First-principles data

According to scalar-relativistic r2SCAN, an isolated pair of neutral K and Sr atoms (lowest electronic state found, relative to the separate atoms) (remark: not checked against measurements) has a V(r = 2 Å) of 6.201 eV, a V(r = 2.2 Å) of 3.727 eV, a V(r = 2.4 Å) of 2.388 eV, a V(r = 2.6 Å) of 1.602 eV, a V(r = 2.8 Å) of 1.097 eV and a V(r = 3 Å) of 0.759 eV. According to DFT-PBEsol, an Y atom occupying a Zn lattice site (YZn) in GaInO4Zn (R3m, No. 160) (ordered approximant, net defect charge +1 e) (remark: its small supercell probably lowers the symmetry) has a separation between the yttrium atom and each of its 2 nearest oxygen atoms of 2.12 Å, an Y–O bond-stretching stiffness for each of the 2 O atoms closest to Y of 9.6 eV/Å², a 3rd to 4th shortest Y–O interatomic distance of 2.14 Å, a k_stretch(Y–O) for the 3rd–4th nearest O of 9.3 eV/Å², an Y–O distance (5th nearest O atom) of 2.39 Å and a spring constant along the line from yttrium to the 5th closest oxygen atom of 1.8 eV/Å². At the B2GP-PLYP-D3(BJ)//ωB97X-D3(BJ) level, gaseous Al(NEtMe2) (name: (ethyldimethylamine)aluminium) (remark: not checked against measurements) shows a vertical IP of 4.55 eV and an ionization energy (adiabatic) of 4.49 eV. At the DFT-PBEsol level, the Si vacancy on Si-terminated C40 TaSi2(10-10) (top atoms shifted to the lowest form found in the cut's own cell) (remark: the same calculation in r2SCAN missed its lab check on pure metals' adatoms; a lower form of the defect may exist; this form of the face wouldn't be stable in equilibrium) shows an energy barrier to migration parallel to [010] of 1.14 eV and a diffusion barrier E_m perpendicular to [010] of 2.25 eV. At the HSE06+D3(BJ)//r2SCAN+rVV10 level, Ni2 cluster on defective freestanding 1L-MoS2, with 1 of every 16 top-face S atoms missing (minimum-energy configuration found, non-reacted with the surface) (remark: the same calculation in r2SCAN+rVV10 missed its lab check; each separated part has a vacancy of its own) shows an E_b = [n E_adatom/slab − E_cluster/slab − (n − 1) E_slab]/n of -0.84 eV and a single-atom removal energy, referenced to an isolated adatom on the surface of -1.68 eV. According to DFT (r2SCAN), Se on O's site in α-Al2O3 (R-3c) (net spin 1 μB at charge +3 and 0 μB at charge +2, in a metastable form at charge +3) (remark: one charge is never the lowest (negative U); such barriers missed their lab check, and real ones can be far lower) has a classical hole capture barrier at charge +2 from the configuration coordinate diagram of 0.09 eV and a ΔE_b for h⁺ capture (Marcus), initial charge state +2 of 0.10 eV. According to DFT (r2SCAN), bcc W(100) with one adsorbed W atom per cell (surface area per cell: 161 Å²) (remark: not checked against measurements; the bare face reconstructs in this cell) has a fraction of reflected electrons with conserved in-plane wavevector of 0.61 and an interband reflection probability of electrons of 0.37. At the HSE06 ΔSCF level, a Si atom (bonded to 4 O at 1.53 to 1.69 Å; 1.5 Å from the defect's centre; 3.0 Å into the amorphous SiO2 from the interface) at an O dangling bond (backed by one Si) (charge -1; 3.6 Å into the amorphous SiO2 from the interface) in a stack of SiO2 film on the Si(110) substrate in model 2 (remark: atoms' shifts narrowly missed their lab check; one small model of the interface; the frozen core made Si's shifts 12% too large in test molecules; includes this model's interface dipole) shows a Si 2p binding energy minus its mean over interior atoms of the silicon without the defect of 1.08 eV. According to DFT (r2SCAN), Co at an interstitial site (Co(i)) in diamond-cubic Ge (Fd-3m, No. 227) has a Co–Ge nearest-neighbour bond length for charge +1 of 2.43 Å and a Co–Ge nearest-neighbour bond length for charge 0 of 2.41 Å. At the rev-vdW-DF2 level, SiBr3(a) → SiBr2(a) + Br(a) on the Si-terminated (111) face of TiSi2, Strukturbericht C54 (remark: this method missed its lab check) shows an activation energy (E_a) relative to the adsorbed reactant state of 0.12 eV. At the PBE0-D3(BJ)/SMD//B3LYP-D4 level, the reaction in which peracetic acid oxidizes the Si–Ge bond of the SiGe model cluster Si(OH)3–GeH3 in water (3 additional explicit water molecules, 1 M etchant, stepwise oxidation) (remark: this method missed its lab check; the change with temperature is unreliable; ωB97M-V's barriers for Ge and SiGe are far above those from measured etch rates) shows a decadic logarithm of the Eyring–Polanyi rate per bond in s⁻¹ at 80 °C with etchant at 1 mol dm⁻³ of -1.0. According to r2SCAN+rVV10//rev-vdW-DF2, the decomposition of Si₂Cl₆* to SiCl₂SiCl₃* + Cl* over silicon-terminated tetragonal MoSi₂(112) with preadsorbed oxygen (9.7 atoms/nm²) (supercell area of 1.24 nm²) (remark: the same calculation in rev-vdW-DF2 missed its lab check on clean surfaces' barriers; the layer has a lower arrangement that the search missed; the surface itself rearranges; counts from the reactant's rearranged layer; the search may have missed a lower arrangement of the layer; may include a further rebuilding of the surface; the barrier may be too low, as DFT didn't follow the whole path) has an E_TS relative to the gas-phase reactant of 0.50 eV. According to ωB97M-V//ωB97X-D3(BJ), the TiCl(OH)⁻ + Cl dissociation channel of isolated TiCl2(OH)⁻ (remark: not checked against measurements; a structure keeps a stray imaginary mode) has a dissociation energy D_0 of 5.18 eV. According to transition-state theory on r2SCAN+rVV10, the reaction Si-O + H2O → Si-OH + H-O of one molecule with one Si-O bond in low-density a-SiO2 (for one 1.63 Å Si–O bond chosen for its low-energy transition state, attacked Si coordinated by 4 O, leaving O by 2 Si, Si–O–Si angle 125°) (remark: not checked against measurements; the glass is a bond-switching model; no tunnelling or back reaction) has a log10(A/s⁻¹) at 900 °C (ZPE term included in A) of 13.2. At the LAK on r2SCAN geometries level, a Ga atom (bonded to 6 O at 1.90 to 2.20 Å) in amorphous Ga2O3 (defect-free, quenched sample 4) (remark: such values missed their lab check; a learned potential made the glass) shows a nuclear quadrupole coupling constant C_Q of ⁷¹Ga of -18.6 MHz. According to rev-vdW-DF2, Mo(cyclo[CCHCHCHCH])CpCl2 adsorbed on Mo(110) (remark: this method missed its lab check; some starts fell apart, so it may be short-lived) has a formation energy taking Mo(s), CH4(g), HCl(g) and H2(g) as the reference states of 4.41 eV. At the r2SCAN-D4//ωB97X-D3(BJ) level, As(SiH3) → As + SiH3 (gas phase) (remark: not checked against measurements) shows a ΔE_diss(0 K) of 2.44 eV. According to PBEsol ΔSCF on r2SCAN+rVV10 geometries, a C atom (in C4H10AlO; bonded to H, O and 2 C) of reacted AlMe2(OiPr) (split into C4H10AlO (on Rh) and CH3 (on Rh)) on Rh(111) (clean surface) (θ = 1.01 nm⁻²) (remark: its lab check passed, but had no case like this; other products may be lower) has a C 1s BE (vs. E_F, one-point calibration to experiment) of 286.14 eV. At the r2SCAN+rVV10 level, wurtzite Al0.83Sc0.17N with charge-compensating vacancies on 2.08% of cation sites and 2.08% of N sites (fully relaxed, single Al39Sc8N47 SQS, single domain) shows an electronic (clamped-ion) part of the piezoelectric coefficient e33 of -0.43 C/m2, an internal-relaxation part of the piezoelectric stress coefficient e33 of 2.50 C/m2 and a clamped-ion elastic constant C33 of 397 GPa. At the LC-ωPBE-D3(BJ)/SMD//B3LYP-D4 level, the oxidation of the germanium model compound GeH(GeH3)2–GeH3 at its Ge–Ge bond with AcOOH in water (3 additional explicit water molecules, 1 M etchant, single-step oxidation) (remark: this method missed its lab check) shows a ΔG(separated reactants → reactant complex) at 25 °C of 19.1 kJ mol⁻¹, a Gibbs energy of the transition state relative to the separated reactants (2 Ge-O bonds form, Ge-Ge breaks and O-O breaks, 25 °C) of 175.9 kJ/mol and a ΔG_PC relative to isolated reactants (T = 25 °C) of -325.2 kJ mol⁻¹. At the optB88-vdW//r2SCAN+rVV10 level, the reaction HfCp(NMe2)3 → C11H22HfN3* + H* (by C-H scission; HfCp(NMe2)3 = (cyclopentadienyl)tris(dimethylamido)hafnium) at a full inhibitor layer of butanal (bound by butanal → C4H7O* + ½ H2; 3.8 per nm²), less one molecule per cell, on bare Ru(0001) (1.57 nm² cell) (remark: not checked against measurements) shows an apparent barrier (transition state vs. separated reactants) of -0.48 eV, a barrier height measured from the adsorbed state of 0.66 eV, a transition-state destabilization by the inhibitor (positive if raised), inhibited minus uninhibited surface at their respective best sites of 1.70 eV and a reaction energy from the separated reactants to the adsorbed products of -0.86 eV. At the RPBE + defect scattering theory level, a Cl atom occupying a Si lattice site (ClSi) in Mo5Si3 (I4/mcm, No. 140) (Si at the 8h position) (remark: not checked against measurements) shows a direction-averaged residual resistivity per atomic percent in the dilute limit of 28.3 μΩ cm per at.%. At the LDA on r2SCAN+rVV10 geometries level, a free-standing (001) slab of monoclinic (P21/c) ZrO2 with 8 cation layers (clean surface) (remark: not checked against measurements) shows a surface formation energy (mean of both faces) of 1.85 J m⁻², an energy difference E − E_m (m: bulk monoclinic P21/c phase) of 386.7 meV per cation and an absolute vacuum-level difference between the two surfaces of 0.00 eV. According to hybrid DFT (HSE06), interstitial O near the interface of Si4O5N2 on Si(001) (5.0 Å into the amorphous Si4O5N2 from interface 2, bonded to 1 N + 1 Si at charge 0, bonded to 2 Si at charge -2) (remark: one site in one model; a metastable level; not converged with the cell's size; its depth differs with its charge; this method missed its lab check) has an E_t − E_v (0/-1), Si of 0.71 eV, a thermodynamic transition level (0/-1), energy below the conduction band minimum of Si of 0.42 eV, a (0/-1) charge transition level above the VBM of amorphous Si4O5N2 of 3.08 eV, an energy from the 0/-1 transition level up to the amorphous Si4O5N2 CBM of 2.93 eV, an E_t − E_v (-1/-2), Si of 0.41 eV and a thermodynamic transition level (-1/-2), energy below the conduction band minimum of Si of 0.72 eV.